Simulation summary

Ir4GeSi3 in Pm
functional: DFT-r2SCAN
per-atom electron population of the occupied Si(3p) states: 2.7
centre of gravity of the occupied Si 3p states with respect to the Fermi energy: -4.55 eV

Mg4NiBi2 in I4/mcm
functional: DFT-r2SCAN
resistivity × MFP, worst axis: 24.7 ×10⁻¹⁶ Ω m²